DFT results

Hg3Cl2 (Fdd2) | HSE06+D3 | ω<sub>max</sub>(Γ) in HSE06 without LO-TO splitting 251 1/cm | HSE06-calculated scattering efficiency S of the strongest Raman band above 50 cm⁻¹ 3592.6 10⁻⁹ per cm and steradian | fraction of the total integrated Raman intensity in the strongest peak (HSE06) 44 % | HSE06 Raman efficiency summed over all non-longitudinal modes above 50 cm⁻¹ 8187.8 10⁻⁹ per cm and steradian | HSE06 Raman shift of the most intense line 113 1/cm
Ba<sub>2</sub>GdRuO<sub>6</sub> (Fm-3m) | r²SCAN | bulk modulus 144 GPa